Computed values

triclinic Mo₆BiGd₃O₂₄ [P1, #1] | r2SCANh | Eg (r2SCANh): 4.00 eV
tetragonal Al₄Mg₈La [I4/mmm, #139] | r2SCAN | ΔHf: -0.10 eV atom⁻¹
orthorhombic InBiTe [Pnma, #62] | r2SCANh | theoretical energy gap: 1.29 eV
tetragonal MoSc₂O₆ [P4₂/mnm, #136] | the study of doping limits (r2SCAN, against HSE06's band edges) | n-type doping limit below the conduction band minimum: 0.038 eV | p-type doping limit above the VBM: 1.80 eV
orthorhombic Mn₂NaN₃ [Cmc2₁, #36] | r2SCAN | compression modulus: 121 GPa
triclinic VMn₈Y₇Te₈O₄₈ [P-1, #2] | r2SCAN+U (remark: the magnetic order is undecided) | maximum atomic magnetic moment μ_max: 3.37 Bohr magnetons | saturation magnetic polarisation Js: 0.03 T | energy of the lowest non-ferromagnetic order relative to the ferromagnetic state: -2 meV per magnetic atom
tetragonal V₂Gd₃N₆ [I4/mmm, #139] | r2SCAN | particle elongation (Gibbs–Wulff construction): 1 | flatness of the equilibrium crystal shape: 1.04 | Wulff-shape surface energy Σγ_hkl A_hkl/ΣA_hkl: 1.35 J/m^2 | formation energy ΔEf for a 5 nm crystallite: -1.398 eV atom⁻¹ | Wadell sphericity of the Wulff polyhedron: 0.94 | area fraction of {001} facets in the Wulff shape: 26.8 %
tetragonal InNb [P4/mmm, #123] | r2SCAN+rVV10 | magnetic moment per atom: 0.00 μB per atom
monoclinic Ag₂₄AsP₇Se₃₂ [Cm, #8] | r2SCANh | magnetic moment per atom: 0.00 μB per atom
hexagonal Ni₇Gd₃B₂(0001) slab [P6₃/mmc, #194] | RPBE | oxygen adsorption energy calculated with the RPBE functional: -2.586 eV
tetragonal Nb₂SrKO₆ [P4/mmm, #123] | r2SCAN+rVV10 | shear modulus of elasticity: 112 GPa | Young's modulus (Y): 284 GPa
Ni5Zn2Si [Cmmm], (221) surface | the study of adsorption in HSE06+D4 (starting from r2SCAN's structures) | hydrogen adsorption energy E_ads at the HSE06-D4 level: -0.96 eV | sulfur adsorption energy E_ads at the HSE06-D4 level: -2.26 eV | difference in adsorption energies ΔE_ads(H) − ΔE_ads(S) from D4-corrected HSE06: 1.30 eV
monoclinic Ag₂SiS₃ [P2₁/c, #14] | a calculation of effective masses (r2SCAN on HSE06's structure, without spin-orbit coupling) | separation ΔE between the top valence band and the next lower band at the hole band edge: 0.00 eV
La12Ni6O25 [C222], neutral O vacancy, O-rich | r2SCAN | E_form: 0.54 eV
orthorhombic GaHo₃S₆(110) slab [Cmc2₁, #36] | r2SCAN+rVV10 (remark: 4f levels left out) | semilocal EA: 3.57 eV | semi-local DFT ionization potential (IP): 5.99 eV
monoclinic Ti₃HfO₈ [P2/c, #13] | HSE06 | theoretical energy gap: 4.48 eV